SrCa2Ga2 [I4/mmm], Ta substituting for Sr, 1 in 5 | r2SCAN | mean distance between the dopant and its 16 nearest neighbours 3.620 Å | relative change in volume per atom -6.920 %